DFT results

orthorhombic yttrium orthoferrite
functional: r²SCAN+rVV10
largest atomic moment: 3.79 μB
magnetisation: 0.00 T
lead of parallel spins over the best other order: -286 meV per magnetic atom
experimental value: saturation magnetisation 0.0106 T (orthoferrite, weak net moment of canted antiferromagnet)

TcP2O7 in C2/c
functional: r2SCAN meta-GGA
largest atomic moment: 1.70 μB
magnetisation: 0.00 T
lead of parallel spins over the best other order: -27 meV per magnetic atom

monoclinic BaMn3O4 in Cm, no. 8
functional: r²SCAN+U
largest atomic moment: 4.05 μB
magnetisation: 0.00 T
lead of parallel spins over the best other order: -135 meV per magnetic atom

cubic HfMn2 in Fd-3m, no. 227
functional: GGA-PBE
largest atomic moment: 0.86 μB
magnetisation: 0.40 T
size of the spin polarisation at Fermi level: 29 %
lead of parallel spins over the best other order: 13 meV per magnetic atom

tetragonal iron dihydride (FeH2) in I4/mmm, no. 139
functional: r2SCAN meta-GGA
largest atomic moment: 3.14 μB
magnetisation: 0.00 T
lead of parallel spins over the best other order: -108 meV per magnetic atom

VRh in Pm-3m
functional: r2SCAN meta-GGA
largest atomic moment: 1.52 μB
magnetisation: 0.82 T
size of the spin polarisation at Fermi level: 77 %
lead of parallel spins over the best other order: 13 meV per magnetic atom

Na2Ni2O4I in C2/m
functional: r2SCAN meta-GGA
remark: the magnetic order is undecided
largest atomic moment: 0.82 μB
magnetisation: 0.09 T
lead of parallel spins over the best other order: 0.0 meV per magnetic atom

monoclinic LaFeSiO5 in C2/c, no. 15
functional: r2SCAN meta-GGA
largest atomic moment: 3.71 μB
magnetisation: 0.00 T
lead of parallel spins over the best other order: -194 meV per magnetic atom

orthorhombic Fe4BP in Pmc21, no. 26
functional: r2SCAN meta-GGA
largest atomic moment: 2.70 μB
magnetisation: 1.57 T
size of the spin polarisation at Fermi level: 76 %
lead of parallel spins over the best other order: 21.5 meV per magnetic atom

tetragonal EuNi2B2C in I4/mmm, no. 139
functional: GGA-PBE
largest atomic moment: 6.39 μB
magnetisation: 0.00 T
size of the spin polarisation at Fermi level: 0.0 %
lead of parallel spins over the best other order: -1 meV per magnetic atom

rhombohedral Cu5Ga3O8 in R-3m, no. 166
functional: r2SCAN meta-GGA
largest atomic moment: 0.86 μB
magnetisation: 0.00 T
size of the spin polarisation at Fermi level: 0.0 %
lead of parallel spins over the best other order: -31 meV per magnetic atom

Y3Ni2 in C2/m
functional: r2SCAN meta-GGA
largest atomic moment: 0.07 μB
magnetisation: 0.04 T
size of the spin polarisation at Fermi level: 19 %
lead of parallel spins over the best other order: 11.3 meV per magnetic atom